First-principles data

Task: estimate the GGA-PBEsol result for ScZr3S in Pm-3m, No. 221.
Answer: density of states within about 0.4 eV of the Fermi level 0.928 states/eV per atom, shear modulus (Hill average) 58.14 GPa, Young's modulus (Hill average) 148.3 GPa, elastic constant C11 245.3 GPa, elastic constant C12 42.16 GPa and elastic constant C44 39.31 GPa

Q: What does GGA-PBEsol give for Zn substituting for Ir in B2 IrAl in Pm-3m (1 in 16)?
A: The density of states within about 0.4 eV of the Fermi level is 0.244 states/eV per atom.

Q: What does r²SCAN give for MnAu2Ga in Pmmm, No. 47?
A: The density of states within about 0.4 eV of the Fermi level is 0.371 states/eV per atom and the largest spin moment on one atom is 4.241 μB.

Task: estimate the r2SCAN+SOC result for a neutral tin-on-strontium antisite defect (Sn_Sr) in Sr3Ir4Sn4 in I-42m, No. 121 (33-atom host supercell).
Answer: density of states within about 0.4 eV of the Fermi level 0.466 states/eV per atom